* zincblende SiGe, v_Ge, an ordered alloy, charge -2, spin 1, about D2d symmetry, nucleus: Ge with 4 Si at 2.41 to 2.51 Å, 2.51 Å from the atom with the most spin, mean of 4 alike: r2SCAN on HSE06 geometries (remark: a lower, rearranged state exists; the state is in doubt; the isotropic part lacks core polarization) ⁷³Ge Fermi contact hyperfine interaction -17.4 MHz, uniaxial part (A∥ − A_iso)/2 of the Ge-73 hyperfine tensor -1.45 MHz
* rhombohedral InSe, Si_Se, lattice site of multiplicity 3 and Wyckoff letter a, bonded to 3 In, bond lengths averaging 2.65 Å: DD-RSH-CAM minimum Si–In interatomic distance in charge state 0 2.54 Å, off-center displacement of Si (charge state 0) 0.19 Å, minimum Si–In interatomic distance in charge state -1 2.55 Å, off-center displacement of Si (charge state -1) 0.13 Å, minimum Si–In interatomic distance in charge state -2 2.57 Å, off-center displacement of Si (charge state -2) 0.48 Å
* Si(111) whose top-layer Si atoms each carry one H, etch step (*Si)2SiF2 + F(g) → (*Si)SiF3 + *Si• (F• breaking the Si-Si back bond; once the site has reacted with 1 HF), 1.15 nm² supercell: HSE06-D3(BJ)//r2SCAN+rVV10 (remark: not checked against measurements; the path was followed in a higher electronic state) energy of the product relative to the separated reactants -3.88 eV
* clean (100) surface of TiN, reaction Ru(EtCp)2 → C14H17Ru* + H* (by C-H scission, with the H going to the surface's N; Ru(EtCp)2 = bis(ethylcyclopentadienyl)ruthenium), surface cell area 1.16 nm²: r2SCAN+rVV10 (remark: not checked against measurements) ΔE, separated reactants → adsorbed products -0.38 eV
* amorphous InGaZnO4, H atom (of a hydroxyl; nearest O at 0.991 and 1.71 Å; its O has Ga at 1.87 Å (which has 4 O), In at 2.21 Å (6 O)) at interstitial H (charge +1; as a hydroxyl; nearest metals Ga at 2.4 Å, Ga at 2.5 Å, In at 2.5 Å, In at 2.6 Å and Zn at 3.3 Å): r2SCAN (remark: such values missed their lab check, which had only other elements; a learned potential made the glass) ²H NMR quadrupolar coupling parameter C_Q 0.209 MHz, ηQ 0.13
* bare Pt(111), one impact of a neutral 14.3 eV Xe atom, incident at 45° from the normal, on a line that passes 1.37 Å from Pt at the top and 0.74 Å from Pt at the top, slab at 0 K, depths below the host's highest atom, negative above it: r2SCAN molecular dynamics (remark: one trajectory, not a mean) nearest-neighbor distance dNN of the projectile at 1.3 fs 4.44 Å, nearest-neighbor distance dNN of the projectile at 16.5 fs 4.00 Å, nearest-neighbor distance dNN of the projectile at 30.6 fs 3.68 Å, nearest-neighbor distance dNN of the projectile at 44.8 fs 3.22 Å, nearest-neighbor distance dNN of the projectile at 59 fs 2.65 Å, nearest-neighbor distance dNN of the projectile at 73.7 fs 2.15 Å
* single Rh vacancy on Si-terminated RhSi(001) (MnP type), unreconstructed surface, lowest-energy termination: RPBE + transition-state theory with r2SCAN vibrations (remark: the same calculation in r2SCAN missed its lab check on pure metals' adatoms; a lower path may exist; may depend on the cell's size; this ideal face wouldn't be stable in equilibrium) log10 D of the defect itself, not weighted by its concentration, in cm²/s at 300 °C along [010] -10.2
* free pair of neutral strontium and platinum atoms, Pt → Sr (at rest), vs. E_lab, classical scattering on the repulsive part of V(r), lowest state found: scalar-relativistic r2SCAN (remark: not checked against measurements) −(1/N)(dE/dx)_n at E = 323 eV 686 eV Å², −(1/N)(dE/dx)_n at E = 968 eV 1370 eV Å², −(1/N)(dE/dx)_n at E = 3226 eV 2670 eV Å², −(1/N)(dE/dx)_n at E = 9679 eV 4410 eV Å²
* 3C-SiC in F-43m, La on Si's site, neutral, 1 unpaired electron: HSE06 (remark: from a small supercell, whose images affect the defect strongly) on-site spring constant k_min of lanthanum in the most compliant direction 15.8 eV/Å², intermediate principal value of the onsite force-constant tensor Φii of the lanthanum atom 15.8 eV/Å², on-site force constant of La along the stiffest direction 21.1 eV/Å²
* clean (0001) facet of Ru, (cyclopentadienyl)tris(dimethylamido)hafnium adsorbed on a full inhibitor layer of trimethoxy(propyl)silane (bound by Si(nPr)(OMe)3 → SiC6H15O3* + ½ H2; 1.9 per nm²), less one molecule per cell,, 1.57 nm² slab cell, gas phase at 10 Pa: transition-state theory on rev-vdW-DF2//r2SCAN+rVV10 (remark: not checked against measurements; with estimated vibrations) log10 of the equilibrium site occupancy (fraction of sites) by the intact molecule at 250 °C, neglecting reactions -2.3
* reaction Ti(CH3NCH2)(N(CH3)2)Cl2* → Ti(N(CH3)2)Cl2* + CH3NCH2* on Al-terminated γ-TiAl(110): RPBE//rev-vdW-DF2 Ea from the adsorbed reactant 0.53 eV
* gaseous FeF2(CO)2, name: dicarbonyldifluoroiron: ωB97X-D3(BJ) Hirshfeld charge on Fe 0.38 e, partial charge per F atom (Hirshfeld) -0.35 e, Hirshfeld charge q(CO) of each carbonyl ligand 0.16 e, Hirshfeld atomic spin population of iron 3.60, Hirshfeld atomic spin population of each F 0.16, spin population of each coordinated CO from Hirshfeld analysis 0.03
* gaseous MoCp2(OH), name: bis(cyclopentadienyl)(hydroxo)molybdenum: ωB97M-V//ωB97X-D3(BJ) (remark: not checked against measurements) vertical ionisation energy (VIE) 5.74 eV, AIE 5.62 eV, adiabatic electron affinity (AEA) 0.67 eV, VDE (anion) 0.97 eV
* elementary step BN(CH3)2* + * → N(CH3)2* + B* on Mo(321): rev-vdW-DF2 (remark: not checked against measurements) ΔE_rxn (species adsorbed separately) 0.11 eV
* WSi2 in I4/mmm, free-standing 0.39 nm thick (001) film, 3 atomic layers, both faces Si-terminated and cut 1.29 Å above the next W layer: r2SCAN (remark: this method missed its lab check on elements' work functions) WF 4.57 eV
* the aqueous cleavage of the Si-O bond of Si(OSiH3)F2-OSiH3 (a cluster model of SiO2) by HF, 2 further explicit waters, etchant at 1 mol/L, associative path: LC-ωPBE-D3(BJ)/SMD//B3LYP-D4 (remark: this method missed its lab check) reactant-complex free energy at 25 °C, referenced to the free reactants 30.7 kJ/mol, Gibbs free energy of the first transition state (Si-F bond formation and H transfer) relative to the separated reactants at 25 °C 46.5 kJ/mol, relative free energy ΔG of the adduct IM1 at 25 °C (separated reactants taken as zero) 40.4 kJ/mol, Gibbs energy ΔG of the 2nd intermediate (addition complex) relative to the infinitely separated reactants at 25 °C 38.1 kJ/mol, relative Gibbs energy of the post-reaction complex (25 °C, separated reactants as zero) 47.3 kJ/mol